{"formula": "orthorhombic HgZn3STe3", "sg": "Amm2, No. 38", "case": "(010) slab, d_slab = 8.5 Å", "xc": "Stillinger-Weber (force field)", "surface formation energy [J m⁻²]": 0.6}
{"formula": "triclinic Sr3In7Ga4", "sg": "P-1, No. 2", "case": "neutral In vacancy (4-fold site), 28-atom supercell, elemental reference states", "xc": "r2SCAN+rVV10", "E_f [eV]": 0.6}
{"formula": "orthorhombic VCr5", "sg": "Cmmm, No. 65", "case": "(010) slab, d_slab = 18.0 Å", "xc": "DFT-PBEsol", "density of states within about 0.2 eV of the Fermi energy [states/eV per atom]": 0.717}
{"formula": "tetragonal GeSi7", "sg": "P-4m2, No. 115", "xc": "DFT-PBEsol", "computed largest Eg near the Fermi energy [eV]": 0.409, "computed ε(lowest unoccupied) − ε(highest occupied) [eV]": 0.409}
{"formula": "tetragonal Hf2Pd9Sn", "sg": "P4/mmm, No. 123", "case": "Au incorporated on the Pd sublattice (site 1 of 4), site fraction 1/18", "xc": "DFT-HSE06", "density of states within about 0.4 eV of the Fermi energy [states/eV per atom]": 0.193}
{"formula": "rhombohedral Mg4NiAu2", "sg": "R-3m, No. 166", "case": "(10-10) slab, d_slab = 3.9 Å", "xc": "DFT-r2SCAN", "surface formation energy [J m⁻²]": 1.1}
{"formula": "Cu2Al", "case": "(001) film, about 8 Å thick ({0001} on the underlying hexagonal axes), with Sn for the outermost Al", "xc": "DFT-HSE06", "workfunction [eV]": 4.2}
{"formula": "VMnAl2", "sg": "F-43m", "case": "(110) surface, 16.6 Å film", "xc": "HLE16", "computed energy band gap [eV]": 0.0}
{"formula": "orthorhombic Sn2S3Te", "sg": "Pmc21, No. 26", "xc": "r2SCAN+D3(BJ)", "formation enthalpy [eV/atom]": -0.4}
{"formula": "trigonal Nb2C (niobium hemicarbide)", "sg": "P-3m1, No. 164", "xc": "BLYP", "density of states within about 0.4 eV of the Fermi energy [states/eV per atom]": 0.531}
{"formula": "orthorhombic Mg8Pt2Bi3", "sg": "Cmmm, No. 65", "xc": "DFT-r2SCAN", "density of states within about 0.4 eV of the Fermi energy [states/eV per atom]": 0.320}
{"formula": "TmZnSn2", "sg": "P4/nmm", "xc": "DFT-HSE06", "net magnetic moment μ [μ_B/atom]": 0.3}
{"formula": "monoclinic Y2InAlN4", "sg": "Pm, No. 6", "case": "neutral Y vacancy (site 1 of 2), 32-atom supercell, elemental reference states", "xc": "vdW-DF", "remark": "doubtful: it includes the strain energy of another functional's geometry", "E_f [eV]": 8.7}
{"formula": "tetragonal ScZnGa5", "sg": "P4/mmm, No. 123", "xc": "TM", "density of states within about 0.4 eV of the Fermi energy [states/eV per atom]": 0.354}
{"formula": "Heusler FeCo2Ga", "case": "Ru incorporated on the Fe sublattice, site fraction 1/8", "xc": "DFT-r2SCAN", "unit-cell parameter a [Å]": 5.694, "avg. dopant–NN distance (8 neighbors) [Å]": 2.492, "relative change in mean atomic volume [%]": 1.219}
{"formula": "monoclinic Sc6Sb3AsSe2", "sg": "C2/m, No. 12", "case": "(010) slab, d_slab = 17.7 Å", "xc": "DFT-r2SCAN", "density of states within about 0.2 eV of the Fermi energy [states/eV per atom]": 0.410}
{"formula": "monoclinic W5Mo7", "sg": "P2/m, No. 10", "case": "neutral W vacancy (site 3 of 4), supercell size: 24 atoms, chemical potential limit: W-rich", "xc": "r2SCAN+D3(BJ)-ATM", "E_f [eV]": 3.5}
{"formula": "monoclinic Nb4W2C5", "sg": "C2, No. 5", "case": "N incorporated on the C sublattice (site 4 of 5), site fraction 1/15", "xc": "r2SCAN+rVV10+SOC", "density of states within about 0.4 eV of the Fermi energy [states/eV per atom]": 0.400}
{"formula": "K2Pb2O3", "sg": "I213", "case": "neutral K vacancy, 28-atom cell", "xc": "DFT-PBEsol", "computed largest Eg near the Fermi energy [eV]": 1.603, "computed ε(lowest unoccupied) − ε(highest occupied) [eV]": 0.000}
{"formula": "ZrAg4", "case": "slab cut parallel to the (110) plane, approximately 14 Å thick, {210} in cubic notation, with zinc replacing the outermost silver", "xc": "vdW-DF-cx", "density of states within about 0.2 eV of the Fermi energy [states/eV per atom]": 0.347}
{"formula": "tetragonal HfZr4TiN6", "sg": "P4mm, No. 99", "case": "C incorporated on the N sublattice (site 6 of 6), site fraction 1/24", "xc": "DFT-HSE06", "density of states within about 0.4 eV of the Fermi energy [states/eV per atom]": 0.288}
{"formula": "tetragonal TaCo3", "sg": "I4/mmm, No. 139", "case": "(100) slab, d_slab = 9.0 Å", "xc": "DFT-PBEsol", "surface formation energy [J m⁻²]": 3.3}
{"formula": "orthorhombic Sr2La2O5", "sg": "Cmce, No. 64", "case": "(001) slab, d_slab = 10.2 Å", "xc": "r2SCAN+D3(BJ)-ATM", "ionization energy [eV]": 4.0}
{"formula": "tetragonal Ca2Au3InAl4", "sg": "P-4m2, No. 115", "case": "Cd incorporated on the In sublattice, site fraction 1/4", "xc": "DFT-r2SCAN", "unit-cell parameter a [Å]": 4.354, "cell parameter along the c axis [Å]": 10.92, "avg. dopant–NN distance (4 neighbors) [Å]": 2.668, "relative change in mean atomic volume [%]": -0.246}
{"formula": "corundum-type gallium sesquioxide", "case": "Cd incorporated on the Ga sublattice, site fraction 1/28", "xc": "r2SCAN+rVV10", "net μ_spin per cell [μ_B]": 1, "highest spin magnetic moment among all atomic sites [μ_B]": 0.114}
{"formula": "rhombohedral Zr2AlN", "sg": "R-3m, No. 166", "case": "(11-20) slab, d_slab = 6.4 Å", "xc": "DFT-HSE06", "computed energy band gap [eV]": 0.0}
{"formula": "monoclinic ScIn4GaN6", "sg": "Cm, No. 8", "case": "neutral In vacancy (site 3 of 4), 36-atom supercell, elemental reference states", "xc": "DFT-PBEsol", "E_f [eV]": 6.5}
{"formula": "SnGe", "sg": "P-6m2", "case": "neutral Ge-on-Sn antisite (site 1 of 3), 36-atom cell, Ge-rich", "xc": "DFT-HSE06", "remark": "doubtful: it includes the strain energy of another functional's geometry", "E_f [eV]": 0.2}
{"formula": "trigonal Zr4Sb2AsP", "sg": "P-3m1, No. 164", "xc": "DFT-PBEsol", "unit-cell parameter a [Å]": 3.833, "cell parameter along the c axis [Å]": 13.29, "theoretical density [g/cm³]": 7.015, "mean NN distance [Å]": 2.694, "shortest interatomic contact [Å]": 2.586}
{"formula": "Ni8Ge", "sg": "I4/mmm", "case": "Fe substituting for Ni (next to 1 Ge and 11 Ni), 1 in 24", "xc": "r2SCAN+rVV10", "density of states within about 0.4 eV of the Fermi energy [states/eV per atom]": 0.993, "spin polarization P close to the Fermi level [%]": -56.87, "net μ_spin per cell [μ_B]": 14.13, "highest spin magnetic moment among all atomic sites [μ_B]": 3.100}
{"formula": "trigonal CaZnO2", "sg": "P3121, No. 152", "case": "(10-10) slab, d_slab = 11.0 Å", "xc": "PBEsol+D3(BJ)", "remark": "doubtful: it includes the strain energy of another functional's geometry", "surface formation energy [J m⁻²]": 1.5}
{"formula": "monoclinic InAl3N4", "sg": "P21, No. 4", "case": "P incorporated on the N sublattice (site 1 of 4), site fraction 1/16", "xc": "DFT-r2SCAN", "energy of substitution [eV]": 2.9}